Calculated properties

We ran r²SCAN on BiCo5Zr12 (space group No. 71) and found that its product of resistivity and electron mean free path along the least favourable axis is 35.4 ×10⁻¹⁶ Ω m² and its spin polarization P of the electric current is 56 %.
We ran r²SCAN on PdTi2Si2 (space group No. 127) and found that its product of resistivity and electron mean free path along the least favourable axis is 38.1 ×10⁻¹⁶ Ω m².
We ran r2SCAN+rVV10 on Ce2KSe4 (space group No. 74) and found that its product of resistivity and electron mean free path along the least favourable axis is 741 ×10⁻¹⁶ Ω m² and its spin polarization P of the electric current is 100 %.
We ran r²SCAN on Rh2NiCr2 (space group No. 12) and found that its product of resistivity and electron mean free path along the least favourable axis is 21.5 ×10⁻¹⁶ Ω m².
We ran r²SCAN on AlRh6Ti5 (space group No. 71) and found that its product of resistivity and electron mean free path along the least favourable axis is 36.5 ×10⁻¹⁶ Ω m².
We ran r²SCAN on Ga7IrLa2 (space group No. 115) and found that its product of resistivity and electron mean free path along the least favourable axis is 43.0 ×10⁻¹⁶ Ω m².
When La4PTeS2 (space group No. 10) is calculated with r2SCAN+rVV10, the product of resistivity and electron mean free path along the least favourable axis is 35.3 ×10⁻¹⁶ Ω m².
We ran r²SCAN on AgMg5Sc6 (space group No. 65) and found that its product of resistivity and electron mean free path along the least favourable axis is 23.8 ×10⁻¹⁶ Ω m².
When SnZn2Mg5 (space group No. 140) is calculated with r²SCAN, the product of resistivity and electron mean free path along the least favourable axis is 15.8 ×10⁻¹⁶ Ω m².
When SrAu2Al2 (space group I4/mmm) is calculated with r²SCAN, the product of resistivity and electron mean free path along the least favourable axis is 13.0 ×10⁻¹⁶ Ω m².
We ran r²SCAN on CuPd5As (space group No. 123) and found that its product of resistivity and electron mean free path along the least favourable axis is 13.1 ×10⁻¹⁶ Ω m².
When In2Ni3Te2 (space group No. 166) is calculated with r²SCAN, the product of resistivity and electron mean free path along the least favourable axis is 24.4 ×10⁻¹⁶ Ω m² and the spin polarization P of the electric current is 3 %.
When Zn5AuPt2 (space group No. 139) is calculated with r²SCAN, the product of resistivity and electron mean free path along the least favourable axis is 12.0 ×10⁻¹⁶ Ω m².
We ran r2SCAN+rVV10 on Ti4MnTe8 (space group No. 12) and found that its product of resistivity and electron mean free path along the least favourable axis is 105 ×10⁻¹⁶ Ω m² and its spin polarization P of the electric current is -24 %.
When Pt3MgBa2Sb4 (space group No. 115) is calculated with r2SCAN+rVV10, the product of resistivity and electron mean free path along the least favourable axis is 58.4 ×10⁻¹⁶ Ω m².
When ZnNi4Si (space group No. 12) is calculated with r²SCAN, the product of resistivity and electron mean free path along the least favourable axis is 9.87 ×10⁻¹⁶ Ω m².
We ran r²SCAN on YVSn (space group P4/nmm) and found that its product of resistivity and electron mean free path along the least favourable axis is 23.0 ×10⁻¹⁶ Ω m².
We ran r²SCAN on Mg2Rh5SnB2 (space group P4/mbm) and found that its product of resistivity and electron mean free path along the least favourable axis is 38.5 ×10⁻¹⁶ Ω m².
We ran r²SCAN on Ag3La2Ca (space group No. 123) and found that its product of resistivity and electron mean free path along the least favourable axis is 18.1 ×10⁻¹⁶ Ω m².
We ran r²SCAN on Pt5WV4 (space group No. 123) and found that its product of resistivity and electron mean free path along the least favourable axis is 22.5 ×10⁻¹⁶ Ω m².
When GaRuY2 (space group No. 123) is calculated with r²SCAN, the product of resistivity and electron mean free path along the least favourable axis is 16.0 ×10⁻¹⁶ Ω m².
We ran r²SCAN on Zn2Zr3Y2 (space group No. 160) and found that its product of resistivity and electron mean free path along the least favourable axis is 143 ×10⁻¹⁶ Ω m².
We ran r²SCAN on InAuLa (space group No. 62) and found that its product of resistivity and electron mean free path along the least favourable axis is 25.8 ×10⁻¹⁶ Ω m².
We ran r²SCAN on GaAuLa (space group No. 44) and found that its product of resistivity and electron mean free path along the least favourable axis is 31.0 ×10⁻¹⁶ Ω m².
When Pt5Ba8 (space group No. 38) is calculated with r²SCAN, the product of resistivity and electron mean free path along the least favourable axis is 67.8 ×10⁻¹⁶ Ω m².
When Rh3Nb13 (space group No. 38) is calculated with r²SCAN, the product of resistivity and electron mean free path along the least favourable axis is 12.4 ×10⁻¹⁶ Ω m².
We ran r²SCAN on Pt5NiHf2 (space group No. 55) and found that its product of resistivity and electron mean free path along the least favourable axis is 74.8 ×10⁻¹⁶ Ω m².
When AlPdSc2 (space group No. 123) is calculated with r²SCAN, the product of resistivity and electron mean free path along the least favourable axis is 21.2 ×10⁻¹⁶ Ω m².
We ran r²SCAN on CdBa2Li2 (space group No. 71) and found that its product of resistivity and electron mean free path along the least favourable axis is 36.5 ×10⁻¹⁶ Ω m² and its spin polarization P of the electric current is -47 %.
We ran r²SCAN on ReDy2B6 (space group No. 55) and found that its product of resistivity and electron mean free path along the least favourable axis is 115 ×10⁻¹⁶ Ω m².
When Pt3Zr2Si4 (space group No. 64) is calculated with r²SCAN, the product of resistivity and electron mean free path along the least favourable axis is 64.8 ×10⁻¹⁶ Ω m².
When La3Mg3In8 (space group Immm) is calculated with r²SCAN, the product of resistivity and electron mean free path along the least favourable axis is 43.7 ×10⁻¹⁶ Ω m².